{"formula": "O atom loss from gaseous VO(NH₂) to form V(NH₂)", "xc": "ωB97M-V//ωB97X-D3(BJ)", "remark": "not checked against measurements; unsure, as CCSD(T) disagrees", "bond dissociation energy at 0 K [eV]": 6.16}
{"formula": "gas-phase dissociation GeHMe3 → GeMe3 + H", "xc": "ωB97M-V//ωB97X-D3(BJ)", "remark": "not checked against measurements", "bond dissociation energy at 0 K [eV]": 3.61}